{"compound": "otherwise clean InP(111)A 2×2 surface", "system": "reaction AsH2C(CH3)3(g) + Cl* → AsHC(CH3)3* + HCl(g) (exchange with a surface group; the molecule's H atom bonds to the surface group's Cl atom, and the rest of the molecule stays on the surface) at a surface In atom, neighbouring P site occupied by H, cell area 1.80 nm²", "method": "r2SCAN+rVV10", "H-Cl distance at the transition state (a bond that the reaction forms) [Å]": 1.36, "As-H distance at the transition state (a bond that the reaction breaks) [Å]": 2.26, "In-Cl distance at the transition state (a bond that the reaction breaks) [Å]": 3.38, "lower bound on the transition state's imaginary frequency [cm-1]": 26}